Compound  System  Method  Remark  Bader charge of Al (ground state) [e]  Bader charge of Al (with the core hole, counting its charge) [e]
clean α-Al₂O₃(0001) surface  surface Al atom (bonded to 3 O, and to N of the adsorbate; 0.3 Å above the adsorbate-free surface's top heavy atom) beside reacted SiH3(NEt2) (split into C4H12NSi (on Al and O) and H (on Al)), surface concentration Γ = 0.73 nm⁻²  r²SCAN on r²SCAN+rVV10 geometries  other products may be lower  2.46  2.93